Task: estimate the r²SCAN+rVV10 result for Sn3IrPO4 (space group R3, #146).
Answer: formation energy -1.61 eV per atom

Task: estimate the PBEsol result for PaIr3 (space group Pm-3m, #221).
Answer: formation energy -0.82 eV per atom

Task: estimate the r²SCAN+rVV10 result for Cs3CoCl6 (space group Fm-3m, #225).
Answer: formation energy -1.78 eV per atom

Q: What does r²SCAN give for Ba3CuZnSb3 (space group P-6, #174)?
A: The formation energy is -0.96 eV per atom.

Task: estimate the r²SCAN+U result for spinel magnesium cobaltite.
Answer: formation energy -1.78 eV per atom

Task: estimate the r²SCAN+rVV10 result for NaZr2S3Cl3 (space group P31m, #157).
Answer: formation energy -1.90 eV per atom

Task: estimate the r²SCAN result for Li5BiO5 (space group P-1).
Answer: formation energy -1.78 eV per atom

Task: estimate the r²SCAN result for Ti5Te4 (space group I4/m, #87).
Answer: formation energy -0.78 eV per atom

Q: What does r²SCAN give for SrCd2Ge2 (space group I4/mmm, #139)?
A: The formation energy is -0.36 eV per atom.

Q: What does r²SCAN give for Na2PtSe2 (space group Cmc21, #36)?
A: The formation energy is -0.97 eV per atom.

Q: What does vdW-DF-cx give for Na2InBr3 (space group Immm, #71)?
A: The formation energy is -1.26 eV per atom.

Q: What does r²SCAN give for SrCdC4 (space group Fmmm, #69)?
A: The formation energy is -0.16 eV per atom.

Experimentally, Na2TiO3 (A) has a formation enthalpy of -1576.1 kJ/mol (298 K).
Q: What does r²SCAN+rVV10 give for Na2TiO3 (space group C2/c, #15)?
A: The formation energy is -2.67 eV per atom.

Q: What does r²SCAN+rVV10 give for Ti2B2S (space group P63/mmc, #194)?
A: The formation energy is -1.33 eV per atom.

Q: What does optB86b-vdW give for CaMg4Sb2Te2 (space group R-3m, #166)?
A: The formation energy is -0.78 eV per atom.

Q: What does r²SCAN+rVV10 give for sodium tetraiodoindate (NaInI4) (space group I-4, #82)?
A: The formation energy is -0.85 eV per atom.

Q: What does optB86b-vdW give for AlGe2Se (space group P-3m1, #164)?
A: The formation energy is -0.37 eV per atom.

Experiment gives Fe2N (orthorhombic, Pbcn) a formation enthalpy of -3.8 kJ/mol (298 K).
Q: What does r²SCAN give for diiron nitride (Fe2N) (space group P-3m1, #164)?
A: The formation energy is -0.02 eV per atom.

Q: What does r²SCAN give for MgCo2Ge2 (space group I4/mmm, #139)?
A: The formation energy is -0.09 eV per atom.

Q: What does r²SCAN give for TiWO4 (space group C2/m)?
A: The formation energy is -2.69 eV per atom.

Q: What does r²SCAN give for SrPdAs (space group P63/mmc, #194)?
A: The formation energy is -1.08 eV per atom.

Task: estimate the r²SCAN+rVV10 result for Tl2Se3Cl2 (space group C2).
Answer: formation energy -0.66 eV per atom

Q: What does r²SCAN give for Y3GaS6 (space group Cmc21, #36)?
A: The formation energy is -2.02 eV per atom.

Q: What does HSE06 give for RbYO2 (space group R-3m, #166)?
A: The formation energy is -2.77 eV per atom.

Q: What does r²SCAN give for La2UO6 (space group P-3m1)?
A: The formation energy is -3.68 eV per atom.

Task: estimate the r²SCAN+rVV10 result for Dy2MgO2Cl4 (space group R-3m, #166).
Answer: formation energy -3.10 eV per atom

Task: estimate the r²SCAN result for Ni4P3S5 (space group R3).
Answer: formation energy -0.40 eV per atom

Task: estimate the r²SCAN+rVV10 result for K2MgSnI6 (space group R3, #146).
Answer: formation energy -1.16 eV per atom

Q: What does r²SCAN give for Ti2RhB2 (space group Cmmm, #65)?
A: The formation energy is -0.97 eV per atom.

Q: What does r²SCAN give for LiLu(CN2)2 (space group C2/m, #12)?
A: The formation energy is -0.86 eV per atom.

Task: estimate the r²SCAN+rVV10 result for Rb2Zn10P3I13 (space group Cm, #8).
Answer: formation energy -0.72 eV per atom

Task: estimate the r²SCAN+rVV10 result for PdIBr (space group I41, #80).
Answer: formation energy -0.25 eV per atom